Calculated properties

## amorphous InGaZnO4 of low density (5.24 g/cm³), H atom (neighbours Ga at 1.64 Å (which has 3 O), Ga at 1.84 Å (3 O); nearest O at 2.65 and 2.74 Å) at an O vacancy holding one H (charge 0; as H on metal; the missing O was bonded to 2 Ga and 1 Zn; nearest metals Ga at 1.8 Å, Ga at 1.8 Å, In at 3.0 Å, Zn at 3.1 Å and Zn at 4.0 Å)
r2SCAN results
remark: not checked against measurements; a learned potential made the glass; this form is never the stable one in HSE06
¹H isotropic hyperfine coupling constant: 28.4 MHz
smallest-magnitude principal value of the ¹H hyperfine tensor: 25.5 MHz
¹H hyperfine coupling tensor principal component (intermediate in magnitude): 26.6 MHz
largest-magnitude principal value of the ¹H hyperfine tensor: 33.0 MHz

## the gas-phase protolysis ScCp2Cl + HCl → ScCpCl2 + CpH
transition-state theory with Eckart tunneling on ωB97M-V//ωB97X-D3(BJ) results
remark: this method missed its lab check on rates
log10(k∞/k_coll) at 100 °C: -6.7
log10(k∞/k_coll) at 200 °C: -6.3
log10(k∞/k_coll) at 300 °C: -6.0
log10(k∞/k_coll) at 400 °C: -5.7

## subsurface interstitial H under the Si-terminated ZrSi2(021) surface, axes c < a < b, the most weakly bound atom of an adsorbed layer of 9.8 H atoms/nm² (6 per cell), with the others left on the surface, most stable site up to 2.58 Å deep
RPBE on rescaled rev-vdW-DF2 geometries results
remark: the same calculation in rev-vdW-DF2 missed its lab check on pure metals
relative energy vs. surface H: 0.97 eV

## CHCHO adsorbed on Ir(100)
optB88-vdW//rev-vdW-DF2 results
remark: the same calculation in rev-vdW-DF2 missed its lab check
E_f [CH4(g)/H2O(g)/H2(g) reference]: 1.53 eV